Calculated properties

Formula; Case; Method; Remark; Result
TiN(111) covered by a complete O layer continuing the N sublattice, with H on one third of the O atoms; "reaction O-[C5H13O2Si]* + MoCl5 → O-MoCl4* + [C5H13O2Si]Cl at a full inhibitor layer of trimethoxy(propyl)silane (bound by Si(nPr)(OMe)3 + H* → SiC5H13O2* + CH4O; 1.8 per nm²), 1.62 nm² cell"; r²SCAN+rVV10; -; "atoms-in-molecules (AIM) charge of the reacting O atom at the transition state -1.26 e; atoms-in-molecules (AIM) charge of the reacting Si atom at the transition state 3.16 e; atoms-in-molecules (AIM) charge of the reacting Mo atom at the transition state 1.76 e; atoms-in-molecules (AIM) charge of the reacting Cl atom at the transition state -0.76 e"
bare (0001) face of ruthenium; "reaction RuO4 → RuO3* + O* at a full inhibitor layer of HCOOH (bound by HCOOH → CHO2* + ½ H2; 7.6 per nm²), less one molecule per cell,, 1.57 nm² cell"; r²SCAN+rVV10; "its electronic state is in doubt; the inhibitors move aside, over an unknown barrier"; atoms-in-molecules (AIM) charge of the reacting O atom at the transition state -0.92 e
β-Si3N4(0001) with 6.0 OH and 6.0 NH per nm²; "reaction O-[C3H9Si]* + MoCl5 → O-MoCl4* + [C3H9Si]Cl at a full inhibitor layer of (dimethylamino)trimethylsilane (bound by SiMe3(NMe2) + H* → SiC3H9* + C2H7N; 2.0 per nm²), less one molecule per cell,, 1.50 nm² cell"; r²SCAN+rVV10; "an unconfirmed saddle; the slab has a lower form"; "atoms-in-molecules (AIM) charge of the reacting O atom at the transition state -1.52 e; atoms-in-molecules (AIM) charge of the reacting Si atom at the transition state 2.90 e; atoms-in-molecules (AIM) charge of the reacting Mo atom at the transition state 1.91 e; atoms-in-molecules (AIM) charge of the reacting Cl atom at the transition state -0.71 e"
amorphous HfO2 with 6.7 OH per 100 Å² of surface; "reaction Hf(NEtMe)4 → HfC12H32N4(H)* (in which the surface's O-H bond parts, with what it took from the surface in brackets; Hf(NEtMe)4 = tetrakis(ethylmethylamido)hafnium) at a full inhibitor layer of bis(dimethylamino)dimethylsilane (bound by SiMe2(NMe2)2 + H* → SiC4H12N* + C2H7N; 1.7 per nm²), 1.19 nm² cell"; r²SCAN+rVV10; one patch of a glass that a learned potential made; "atoms-in-molecules (AIM) charge of the reacting O atom at the transition state -1.33 e; atoms-in-molecules (AIM) charge of the reacting H atom at the transition state 0.56 e; atoms-in-molecules (AIM) charge of the reacting Hf atom at the transition state 2.41 e; atoms-in-molecules (AIM) charge of the reacting N atom at the transition state -1.22 e"
amorphous SiO2 with 4.1 OH per 100 Å² of surface; "reaction O-[C3H9Si]* + HfCpCl3 → O-Hf(C5H5)Cl2* + [C3H9Si]Cl (HfCpCl3 = trichloro(cyclopentadienyl)hafnium) at a full inhibitor layer of (dimethylamino)trimethylsilane (bound by SiMe3(NMe2) + H* → SiC3H9* + C2H7N; 2.8 per nm²), less one molecule per cell,, 1.45 nm² cell"; r²SCAN+rVV10; "one patch of a glass that a learned potential made; the slab has a lower form"; "atoms-in-molecules (AIM) charge of the reacting O atom at the transition state -1.56 e; atoms-in-molecules (AIM) charge of the reacting Si atom at the transition state 2.85 e; atoms-in-molecules (AIM) charge of the reacting Hf atom at the transition state 2.42 e; atoms-in-molecules (AIM) charge of the reacting Cl atom at the transition state -0.68 e"
OH-terminated amorphous TiO2 (4.1 groups/nm²) with Mo(CO)5* from Mo(CO)6 adsorption (CO given off as the byproduct); reaction Mo(CO)5* + H2 → Mo(CO)5(H2) (which leaves the surface), 1.46 nm² cell; r²SCAN+rVV10; one patch of a glass that a learned potential made; "atoms-in-molecules (AIM) charge of the reacting O atom at the transition state -1.19 e; atoms-in-molecules (AIM) charge of the reacting Mo atom at the transition state 1.42 e"
Cu2O(100) with 5.6 bridging OH per nm² (a model of copper's native oxide); reaction O-H* + CoCp(CO)2 → O-Co(CO)2* + CpH (CoCp(CO)2 = dicarbonyl(cyclopentadienyl)cobalt), 1.43 nm² cell; r²SCAN+rVV10; its electronic state is in doubt; "atoms-in-molecules (AIM) charge of the reacting O atom at the transition state -1.11 e; atoms-in-molecules (AIM) charge of the reacting H atom at the transition state 0.40 e; atoms-in-molecules (AIM) charge of the reacting Co atom at the transition state 0.77 e"
amorphous Al2O3 with 7.2 OH per 100 Å² of surface; "reaction [C5H7O2]* + AlMe2(OiPr) → Me* + [C5H7O2]AlMe(OiPr)* (AlMe2(OiPr) = isopropoxodimethylaluminium) at a full inhibitor layer of acetylacetone (enol) (bound by Hacac + OH* → C5H7O2* + H2O; 3.6 per nm²), 1.11 nm² cell"; r²SCAN+rVV10; "an unconfirmed saddle; one patch of a glass that a learned potential made; the slab has a lower form"; "atoms-in-molecules (AIM) charge of the reacting O atom at the transition state -1.40 e; atoms-in-molecules (AIM) charge of the reacting C atom at the transition state -0.81 e"
hydroxylated m-ZrO2(-111) with 4.5 bridging OH/nm²; "reaction O-H* + MoCl5 → O-MoCl4* + HCl at a full inhibitor layer of aniline (bound by aniline + OH* → C6H6N* + H2O; 2.3 per nm²), less one molecule per cell,, 1.33 nm² cell"; r²SCAN+rVV10; its electronic state is in doubt; "atoms-in-molecules (AIM) charge of the reacting O atom at the transition state -1.20 e; atoms-in-molecules (AIM) charge of the reacting H atom at the transition state 0.61 e; atoms-in-molecules (AIM) charge of the reacting Mo atom at the transition state 2.02 e; atoms-in-molecules (AIM) charge of the reacting Cl atom at the transition state -0.70 e"
amorphous InGaZnO4 with 6.9 OH per 100 Å² of surface; "reaction O-[C3H9Si]* + HfCl4 → O-HfCl3* + [C3H9Si]Cl at a full inhibitor layer of (dimethylamino)trimethylsilane (bound by SiMe3(NMe2) + H* → SiC3H9* + C2H7N; 3.4 per nm²), less one molecule per cell,, 1.16 nm² cell"; r²SCAN+rVV10; "one patch of a glass that a learned potential made; the slab has a lower form"; "atoms-in-molecules (AIM) charge of the reacting O atom at the transition state -1.31 e; atoms-in-molecules (AIM) charge of the reacting Si atom at the transition state 2.82 e; atoms-in-molecules (AIM) charge of the reacting Hf atom at the transition state 2.54 e; atoms-in-molecules (AIM) charge of the reacting Cl atom at the transition state -0.69 e"
amorphous Ta2O5 with 4.7 OH per nm²; reaction O-H* + SiMe3(NMe2) → O-SiMe3* + HNMe2 (SiMe3(NMe2) = (dimethylamino)trimethylsilane), 1.27 nm² cell; r²SCAN+rVV10; "one patch of a glass that a learned potential made; the slab has a lower form"; "atoms-in-molecules (AIM) charge of the reacting O atom at the transition state -1.30 e; atoms-in-molecules (AIM) charge of the reacting H atom at the transition state 0.40 e; atoms-in-molecules (AIM) charge of the reacting Si atom at the transition state 2.99 e; atoms-in-molecules (AIM) charge of the reacting N atom at the transition state -1.16 e"
wurtzite ZnO(0001) with a bridging hydroxyl coverage of 5.6 OH/nm²; reaction OH* + aniline → NHPh* + H2O (surface group's replacement), 1.08 nm² cell; r²SCAN+rVV10; the polar slab has an unscreened field; "Bader partial charge of the reacting oxygen atom at the transition state -1.25 e; Bader partial charge of the reacting nitrogen atom at the transition state -1.28 e; Bader partial charge of the reacting hydrogen atom at the transition state 0.58 e"
wurtzite CoO(0001) with 5.7 bridging OH per nm² (a model of native cobalt oxide); "reaction Ru(tmm)(CO)3 → Ru(tmm)(CO)2* + CO (Ru(tmm)(CO)3 = tricarbonyl(trimethylenemethane)ruthenium) at a full inhibitor layer of acetylacetone (enol) (bound by Hacac + OH* → C5H7O2* + H2O; 2.8 per nm²), 1.40 nm² cell"; r²SCAN+rVV10; -; "atoms-in-molecules (AIM) charge of the reacting O atom at the transition state -1.23 e; atoms-in-molecules (AIM) charge of the reacting Ru atom at the transition state 0.87 e; atoms-in-molecules (AIM) charge of the reacting C atom at the transition state 1.16 e"
clean TiO2-terminated (001) surface of tetragonal SrTiO3; "etch step *Ti + *OH + HCl(g) → *Ti-Cl + H2O(g) (HCl turning OH into H2O, with its Cl going to Ti; once the site has reacted with 1 HCl), 1.21 nm² cell"; r²SCAN+rVV10; -; "atomic charge of the reacting O atom at the transition state from Bader analysis -1.28 e; atomic charge of the reacting Cl atom at the transition state from Bader analysis -0.47 e; atomic charge of the reacting H atom at the transition state from Bader analysis 0.44 e"
OH- and H-covered AlN(10-10), each outermost Al bearing one OH and each outermost N one H; reaction O-H* + SiMe3(NMe2) → O-SiMe3* + HNMe2 (first ligand exchange), 0.93 nm² cell; r²SCAN+rVV10; -; "Bader partial charge of the reacting oxygen atom at the transition state -1.58 e; Bader partial charge of the reacting hydrogen atom at the transition state 0.51 e; Bader partial charge of the reacting silicon atom at the transition state 2.97 e; Bader partial charge of the reacting nitrogen atom at the transition state -1.36 e"